Simulation summary

Calculations on the band of the antisymmetric C-H stretch of CH3 bonded to Si (6 modes per cell) at the reacting site after the step O-H* + SiMe3(NMe2) → O-SiMe3* + HNMe2 on α-quartz SiO2(10-10) covered with vicinal silanols at a density of 7.6 nm⁻² (1.3 nm² surface cell) with HSE06-D3(BJ) (remark: such values missed their lab check in r2SCAN+rVV10; the product may have lower forms) yield an intensity-weighted ⟨ν̃_harm⟩ of 3128 cm-1.